Simulation summary

crystal & symmetry & functional & V/N [A^3/atom] \\
\hline
WMoN2 & P3m1 & r²SCAN+D3(BJ)-ATM & 10.0 \\